First-principles data

crystal, case, theory, result
H-covered Si(001)-2×1 with unrebonded SB steps, "reaction Si2H6(g) + H* → Si2H5* + H2(g) (exchange with a surface group; the molecule's Si atom gives one of its own H atoms to the leaving group, and takes the surface's) at a surface Si atom at a step's edge, cell cross-section 4.73 nm² parallel to the surface", r2SCAN+rVV10, "product-state bond length of the newly formed Si–Si bond 2.35 Å; Si–H distance for the bond formed in the reaction, in the product 1.49 Å"
4H-SiC(11-20) with all other sites capped by H, "reaction SiHCl(g) → SiHCl* (addition to dangling bonds; the Si atom bridges the two sites) at two bonded surface atoms (bare Si and bare C), cell cross-section 1.07 nm² parallel to the surface", r2SCAN+rVV10, "product-state bond length of the newly formed Si–Si bond 2.26 Å; Si–C distance for the bond formed in the reaction, in the product 1.90 Å"